Simulation summary

CO adsorbed on amorphous SiO2 (OSiMe3: 2.1 nm⁻², OH: 2.1 nm⁻²) (coverage 0.69 per nm², intact) was studied in rev-vdW-DF2//r²SCAN+rVV10 (remark: not checked against measurements; one small patch, and a learned potential made the glass; the surface is metastable, as it has a lower form; at best metastable, as a reacted form is lower in r2SCAN+rVV10), where its adsorption energy, negative when adsorption is favourable equals -0.17 eV.
Within LAK on r²SCAN geometries, a Zn atom (neighbours O at 1.85, 1.97 and 2.02 Å; nearest metal Zn at 2.97 Å; 4.24 Å from the defect) at an O vacancy holding one H (charge 0; as H on metal; the missing O was bonded to 1 In and 2 Ga; nearest metals Ga at 1.7 Å, In at 2.3 Å, Ga at 2.5 Å, Ga at 3.5 Å and Zn at 3.6 Å) in low-density amorphous InGaZnO4 (5.53 g/cm³) (remark: not checked against measurements; a learned potential made the glass; it may ionize in a larger cell; the isotropic part lacks core polarization; this form is never the stable one in HSE06) is found to have an a_iso(⁶⁷Zn) of 112 MHz, a ⁶⁷Zn HFC tensor principal value of least magnitude of 103 MHz, a principal ⁶⁷Zn hyperfine coupling constant of intermediate magnitude of 106 MHz and a largest-magnitude principal component of the zinc-67 hyperfine interaction of 127 MHz.